Simulation summary

Li2InSb (Fm-3m)
functional: DFT (r2SCAN)
magnetization M: 0.00 μB per atom

CoMnF4 (P4/mmm)
functional: r2SCAN+U
magnetization M: 0.33 μB per atom

Cs3YSb2O6 (P-3m1)
functional: r2SCAN+rVV10
magnetization M: 0.00 μB per atom

LiScCu2Sb2 (R3m)
functional: hybrid DFT (HSE06)
magnetization M: 0.00 μB per atom

TiSnTe (P4/nmm)
functional: r2SCAN+rVV10
remark: the magnetic order is undecided
magnetization M: 0.06 μB per atom

Fe3V3AsSe3 (R3m)
functional: DFT (r2SCAN)
magnetization M: 0.00 μB per atom

LiZrRuGe (F-43m)
functional: DFT (r2SCAN)
magnetization M: 0.00 μB per atom

WH2 (Fm-3m)
functional: DFT (r2SCAN)
magnetization M: 0.00 μB per atom

YSn3As4 (P4/mmm)
functional: DFT (r2SCAN)
magnetization M: 0.00 μB per atom

Li2ZnSi (F-43m)
functional: LAK
magnetization M: 0.00 μB per atom

BI3 (boron triiodide) (P63/m)
functional: r2SCAN+rVV10
magnetization M: 0.00 μB per atom

WSeBr4 (P-1)
functional: r2SCAN+rVV10
magnetization M: 0.00 μB per atom

HoPd2Pb (Pmmn)
functional: DFT (r2SCAN)
remark: 4f moments left out
magnetization M: 0.00 μB per atom

NaSiO (P-3m1)
functional: DFT (r2SCAN)
magnetization M: 0.00 μB per atom

AcGaO3 (R-3c)
functional: DFT (r2SCAN)
magnetization M: 0.00 μB per atom

ScZrFe4Si4 (P4/mmm)
functional: DFT (r2SCAN)
magnetization M: 1.00 μB per atom

MgOsSi (P4/nmm)
functional: DFT (PBE)
magnetization M: 0.00 μB per atom

KNO2 (potassium nitrite) (Cm)
functional: DFT (r2SCAN)
magnetization M: 0.00 μB per atom

TlPbSnTe3 (P3m1)
functional: r2SCAN+rVV10
magnetization M: 0.00 μB per atom

ErSI (Pmmn)
functional: r2SCAN+rVV10
remark: 4f moments left out
magnetization M: 0.00 μB per atom

Sr3Mg2Cu2P4 (P-3m1)
functional: DFT (PBE)
magnetization M: 0.00 μB per atom

Ca4SnS5 (I4/mmm)
functional: hybrid DFT (HSE06)
magnetization M: 0.00 μB per atom

Mg2AlSbTe2 (Imm2)
functional: r2SCAN+rVV10
magnetization M: 0.00 μB per atom

BaPt4Sb12 (Im-3)
functional: DFT (r2SCAN)
magnetization M: 0.00 μB per atom

KCdSn3 (I4mm)
functional: DFT (r2SCAN)
magnetization M: 0.00 μB per atom

CaSc2I6 (P312)
functional: r2SCAN+rVV10
magnetization M: 0.00 μB per atom

Ca4BiTe2I (Cmmm)
functional: r2SCAN+rVV10
magnetization M: 0.00 μB per atom

Mg2Zn2Nb2O9 (P-3c1)
functional: r2SCAN+rVV10
magnetization M: 0.00 μB per atom

Ag2InRhF8 (P-1)
functional: r2SCAN+rVV10
magnetization M: 0.00 μB per atom

TeO2 (Pbcn)
functional: DFT (r2SCAN)
magnetization M: 0.00 μB per atom

NaLaO(OH)2 (Fmmm)
functional: hybrid DFT (HSE06)
magnetization M: 0.00 μB per atom

HgTl3Bi (Imm2)
functional: r2SCAN+rVV10
magnetization M: 0.00 μB per atom